Simulation summary

orthorhombic BaO3Ti, Ni_Ti defect, doped with 16.7% nickel and biaxially strained by +1% in the (001) plane; LDA; calculated width of the largest electronic gap close to EF 0.964 eV; calculated HOMO-LUMO gap 0.284 eV; vs expt.: BaO3Ti (P4mm): band gap = 3.3 eV (n-type)
rhombohedral ordered Mg0.5Cd0.5Te [No. 160]; PBEsol; calculated width of the largest electronic gap close to EF 1.278 eV; calculated HOMO-LUMO gap 1.278 eV